SnMg2S3 [Immm] was studied in PBEsol (remark: without LO-TO splitting), where its highest phonon wavenumber at q = 0 (without LO–TO splitting) equals 277 cm^-1. Within PBEsol, ordered AlAs0.5Sb0.5 [R3m] (-4.5% uniaxial strain along [0001]) (remark: without LO-TO splitting) is found to have a highest phonon wavenumber at q = 0 (without LO–TO splitting) of 372 cm^-1. ordered Sn0.5Si0.5O2 [F-43m] was studied in SevenNet-l3i5 (machine-learned potential) (remark: without LO-TO splitting), where its highest phonon wavenumber at q = 0 (without LO–TO splitting) equals 1042 cm^-1. GeSi5 [Imm2] (+3% uniaxial strain along [001], other dimensions held) was studied in GFN1-xTB (tight binding) (remark: without LO-TO splitting), where its highest phonon wavenumber at q = 0 (without LO–TO splitting) equals 415 cm^-1. Within PW91, Cu3InO2 [R-3m] (+3.6% biaxial strain in the (0001) plane) (remark: without LO-TO splitting) is found to have a highest phonon wavenumber at q = 0 (without LO–TO splitting) of 601 cm^-1. Within r2SCAN, K2PtCl6-type TiRb2Cl6 (remark: without LO-TO splitting) is found to have a highest phonon wavenumber at q = 0 (without LO–TO splitting) of 329 cm^-1. MoTa5N6 [P-31m] was studied in SevenNet-l3i5 (machine-learned potential) (remark: without LO-TO splitting), where its highest phonon wavenumber at q = 0 (without LO–TO splitting) equals 651 cm^-1. Within GFN1-xTB (tight binding), CSi3 [P3m1] (+1% uniaxial strain along [0001], other dimensions held) (remark: without LO-TO splitting) is found to have a highest phonon wavenumber at q = 0 (without LO–TO splitting) of 612 cm^-1. Within PBEsol, a nanosheet of CdF2 (remark: without LO-TO splitting) is found to have a highest phonon wavenumber at q = 0 (without LO–TO splitting) of 316 cm^-1. ordered MgS0.5Se0.5 [P3m1] was studied in PET-OMAD-S (machine-learned potential) (remark: without LO-TO splitting), where its highest phonon wavenumber at q = 0 (without LO–TO splitting) equals 324 cm^-1. Within Stillinger-Weber (force field), ordered HgS0.5Se0.5 [P-4m2] (+0.5% uniaxial strain along [001]) (remark: without LO-TO splitting) is found to have a highest phonon wavenumber at q = 0 (without LO–TO splitting) of 338 cm^-1. Ta2ZnO6 [P42/mnm] was studied in PBEsol (remark: without LO-TO splitting), where its highest phonon wavenumber at q = 0 (without LO–TO splitting) equals 881 cm^-1. PdCoHfSi2 [Cmme] was studied in PET-OMat-S (machine-learned potential) (remark: without LO-TO splitting), where its highest phonon wavenumber at q = 0 (without LO–TO splitting) equals 519 cm^-1. Within PET-OMat-S (machine-learned potential), CoIr7Ti4 [C2/m] (remark: without LO-TO splitting) is found to have a highest phonon wavenumber at q = 0 (without LO–TO splitting) of 315 cm^-1. TiSiO4 [F-43m] (at 5 GPa) was studied in PET-OMat-S (machine-learned potential) (remark: without LO-TO splitting), where its highest phonon wavenumber at q = 0 (without LO–TO splitting) equals 1126 cm^-1. Within PET-OMat-S (machine-learned potential), ordered Hg0.5Zn0.5Te [P-4m2] (-1.5% biaxial strain in the (110) plane) (remark: without LO-TO splitting) is found to have a highest phonon wavenumber at q = 0 (without LO–TO splitting) of 161 cm^-1.